First-principles data

EtSH adsorbed on hydroxylated α-Al2O3(0001), with 15.3 bridging OH per nm², molecularly adsorbed at 0.73 per nm²; HSE06-D3//r2SCAN+rVV10 (remark: not checked against measurements); E$_{ads}$ (negative for stable adsorption): -0.66 eV
atomic Cl adsorbed on Si(111), with one CH3 on each top Si atom, coverage 0.87 per nm²; HSE06-D3//r2SCAN+rVV10 (remark: not checked against measurements; the program warned about an electronic state; the gap nearly closes, so it's sensitive to the cell and method); E$_{ads}$ (negative for stable adsorption): -0.72 eV; E$_{ads}$ (vs. ½ Cl$_2$): 0.60 eV
InMe3 adsorbed on bare bixbyite In2O3(111), coverage 0.56 per nm², intact; rev-vdW-DF2//r2SCAN+rVV10 (remark: not checked against measurements; at best metastable, as a reacted form is lower in r2SCAN+rVV10); E$_{ads}$ (negative for stable adsorption): -1.22 eV
H$_2$ on an amorphous SiO$_2$ surface with an Si-CH$_3$ density of 4.1 nm⁻², molecularly adsorbed at 0.69 per nm²; RPBE-D3//r2SCAN+rVV10 (remark: not checked against measurements; one small patch, and a learned potential made the glass); E$_{ads}$ (negative for stable adsorption): -0.11 eV
adsorbed C$_2$H$_4$ on Mo(321); optB88-vdW//rev-vdW-DF2 (remark: the same calculation in rev-vdW-DF2 missed its lab check); adsorption energy (negative values indicate binding): -1.61 eV; E$_f$ (vs. CH$_4$(g), H$_2$(g)): 0.70 eV
Cl$_2$ adsorption complex on Si$_{0.5}$Ge$_{0.5}$(100)-(2x1) at an hydrogen coverage of one atom per dimer atom, molecularly adsorbed at 0.82 per nm²; r2SCAN+rVV10 (remark: not checked against measurements; one random arrangement of the alloy; at best metastable, as a reacted form is lower in r2SCAN+rVV10); E$_{ads}$ (negative for stable adsorption): -0.30 eV
NbCl$_4$ on Si-terminated NbSi$_2$(10$\bar{1}$2); r2SCAN+rVV10//rev-vdW-DF2 (remark: the same calculation in rev-vdW-DF2 missed its lab check); adsorption energy (negative values indicate binding): -2.84 eV; formation energy E$_f$ with respect to solid niobium and gaseous HCl and H$_2$: -5.58 eV
AlMeCl2 adsorbed on hydroxylated anatase TiO2(001), with 4.7 terminal OH per nm², molecularly adsorbed at 0.78 per nm²; ωB97M-V//r2SCAN+rVV10 (remark: not checked against measurements; the real surface's reconstruction is left out; counts from the monomer, though the vapour can be largely dimers); E$_{ads}$ (negative for stable adsorption): -1.88 eV
adsorbed CH$_2$CHCCH on Cu(111); rev-vdW-DF2 (remark: this method missed its lab check); adsorption energy (negative values indicate binding): -1.43 eV; E$_f$ (vs. CH$_4$(g), H$_2$(g)): 5.47 eV
SiMe3(NMe2) adsorbed on θ-TaN(0001), with a full layer of NH in the places of the next N, coverage 1.12 per nm², intact; r2SCAN+rVV10 (remark: not checked against measurements; an idealized termination); E$_{ads}$ (negative for stable adsorption): -0.67 eV
hexafluorobutadiene adsorbed on bare Rh(111), coverage 1.01 per nm², intact; vdW-DF2 (remark: the same calculation in r2SCAN+rVV10 missed its lab check); E$_{ads}$ (negative for stable adsorption): -1.57 eV
RuO$_4$ on clean C54-TiSi$_2$(001), molecularly adsorbed at 0.64 per nm²; optB88-vdW (remark: not checked against measurements; partly dissociated, with a bond stretched by over 18%; the thin slab distorts; the surface is metastable, as it has a lower form; at best metastable, as a reacted form is lower in r2SCAN+rVV10; a bond of the surface opens); E$_{ads}$ (negative for stable adsorption): -9.94 eV
cyclo[CH2CH2CH2CH2CH2CH2] adsorbed on Al-terminated γ-TiAl(110); optB88-vdW//rev-vdW-DF2 (remark: the same calculation in rev-vdW-DF2 missed its lab check); adsorption energy (negative values indicate binding): -0.48 eV; E$_f$ (vs. CH$_4$(g), H$_2$(g)): 3.34 eV
N$_2$ on unpassivated, bare Ir(111), molecularly adsorbed at 0.98 per nm²; r2SCAN+rVV10 (remark: this method missed its lab check); E$_{ads}$ (negative for stable adsorption): -0.66 eV
RuCp2 adsorbed on β-Si3N4(0001) with 6.0 NH2 and 6.0 NH per nm², coverage 0.67 per nm², intact; ωB97M-V//r2SCAN+rVV10 (remark: not checked against measurements); E$_{ads}$ (negative for stable adsorption): -0.62 eV
MoOCl adsorbed on Si-terminated hexagonal MoSi2(10-11); rev-vdW-DF2 (remark: this method missed its lab check); adsorption energy (negative values indicate binding): -5.46 eV; formation energy relative to Mo(s), HCl(g), H$_2$O(g) and H$_2$(g): -2.01 eV